Simulation summary

Crystal	Space group	System	Theory	Bond length d of the most stretched W–W pair at a tensile strain of 33% [Å]	Bond length d of the most stretched W–W pair at a tensile strain of 36% [Å]	Bond length d of the most stretched W–W pair at a tensile strain of 39% [Å]
W	Im-3m, cubic	in uniaxial strain normal to (111), lateral lattice held	r2SCAN meta-GGA	3.648	3.730	3.812